Calculated properties

With r2SCAN, we obtain for silicon-terminated (110) surface of C49 TiSi$_{2}$, flat and clean (slab cut with (Ti) as the second layer, 0.50 Å beneath the top one, primitive surface mesh) a Δd$_{12}$ of 11.3 %.